Task: estimate the WC result for a free-standing 2D crystal of chromium triiodide (CrI3) (+3% biaxial strain in its plane).
Answer: ionization potential (IP) 5.8 eV

Task: estimate the r²SCAN result for a sheet of ZnSnBr6.
Answer: ionization potential (IP) 7.4 eV

Q: What does PBEsol give for a free-standing 2D crystal of molybdenum ditelluride (MoTe2)?
A: The ionization potential (IP) is 4.9 eV.

Task: estimate the HSEsol result for a sheet of In4TeS3 (+1% biaxial strain in its plane) (remark: doubtful).
Answer: ionization potential (IP) 6.1 eV

Q: What does LDA give for a free-standing 2D crystal of GeSb2Se4 (remark: doubtful)?
A: The ionization potential (IP) is 5.0 eV.

Task: estimate the HSE06 result for a free-standing 2D crystal of ordered Hf0.75Ti0.25Se2 (+1% uniaxial strain in its plane, at right angles to a shortest lattice vector).
Answer: ionization potential (IP) 6.0 eV

Q: What does TPSS give for a free-standing 2D crystal of BiSbTe3?
A: The ionization potential (IP) is 5.2 eV.

Q: What does LDA give for a free-standing 2D crystal of WSeTe (remark: doubtful)?
A: The ionization potential (IP) is 5.6 eV.

Q: What does vdW-DF give for a free-standing 2D crystal of TiHf2S6 (-0.5% biaxial strain in its plane)?
A: The ionization potential (IP) is 6.3 eV.

Q: What does LDA give for a free-standing 2D crystal of antimony telluride (Sb2Te3)?
A: The ionization potential (IP) is 5.1 eV.

Q: What does HSE06@PBE give for a sheet of GaTe (on the lattice of GaSe)?
A: The ionization potential (IP) is 4.6 eV.

Q: What does rSCAN give for a free-standing 2D crystal of H3OBr?
A: The ionization potential (IP) is 7.9 eV.

Task: estimate the PBE result for a free-standing 2D crystal of CrVCl6 (-1% uniaxial strain in its plane, at right angles to a shortest lattice vector).
Answer: ionization potential (IP) 6.0 eV

Task: estimate the PBE result for a free-standing 2D crystal of zirconium diselenide (ZrSe2).
Answer: ionization potential (IP) 5.6 eV

Q: What does RPBE give for a free-standing 2D crystal of Ti2N2FBr (+0.5% biaxial strain in its plane) (remark: doubtful)?
A: The ionization potential (IP) is 6.3 eV.

Q: What does r2SCAN+rVV10 give for a sheet of SnPt2S2Te3Se (+2.4% uniaxial strain along a shortest lattice vector, other dimensions held) (remark: doubtful)?
A: The ionization potential (IP) is 5.6 eV.